compound  space group  case  functional  result
Li₂TaBiO₆  R3  -  DFT (PBEsol)  lowest optical phonon frequency at Γ (imaginary shown as negative) 155.5 cm-1
Ag₂ZrCl₆  R-3  biaxially strained by -1% in the (0001) plane  HSE06+D3(BJ)  computed minimum vertical band gap 4.231 eV; strain energy 0.666 meV atom⁻¹; mean in-plane stress (negative in compression) -0.428 GPa
Li₂ScO₆Cl  R-3  -  evGW0@r2SCAN  computed bandgap 4.59 eV
V2Ta3  R-3m  -  DFT (PBEsol)  average volume per atom 15.8 Å3/atom
Na₂In₃BrCl₄  C2/m  -  DFT (r2SCAN)  average volume per atom 28.6 Å3/atom
CsYSe2  R-3m  -  LAK  hole conductivity effective mass (directional harmonic mean) 0.529 m_0
Cs₂CaCdBi₂  P-4m2  -  PET-OMAD-S (machine-learned potential)  lowest optical phonon frequency at Γ (imaginary shown as negative) 43.22 cm-1; direction-averaged lattice contribution to the thermal conductivity at room temperature 0.853 W/mK; in-plane (⊥ c) lattice thermal conductivity at room temperature 1.061 W/mK; lattice contribution to the c-axis thermal conductivity at room temperature 0.438 W/mK; isotropic average of the lattice thermal conductivity tensor at room temperature in the absence of isotopic disorder 0.855 W/mK
distrontium cuprate  Immm  biaxially strained by -1% in the (010) plane  DFT (r2SCAN)  lowest optical phonon frequency at Γ (imaginary shown as negative) 122.2 cm-1